Computed values

| Formula | System | Method | Remark | ε(+2/+1) − E_VBM, a-InGaZnO4 [eV] |
|---|---|---|---|---|
| O interstitial at the a-SiO2/a-InGaZnO4 interface, structural model 2 | 4.0 Å deep in a-InGaZnO4 from interface 2, coordination 2 In + 1 Zn (q = +2), 2 In + 1 Zn (q = -2) | HISS | one site in one model; the glass itself may hold the carrier; the defect moves or rebonds away from this site; the same calculation in HSE06 missed its lab check | 0.90 |